According to PBEsol on HSE06 geometries, a Zr(Hf)-Y(Hf) pair in HfO2 (space group Pca2_1) (charge 0, spin 1/2, about C1 symmetry, nucleus: Hf with 7 O at 2.03 to 2.25 Å, 2.25 Å from the atom with the most spin) (remark: the electron may be partly the host's own) has an integrated spin magnetization in the atom's Voronoi volume of -0.004 electrons.